First-principles data

SnPtSSe3 in Cm was studied in LMBJ, where its m<sub>e</sub>* equals 0.57 m₀.

Within SevenNet-0 (machine-learned potential), rhombohedral CsIrF<sub>6</sub> in R-3m is found to have a formation enthalpy of -1.9 eV per atom.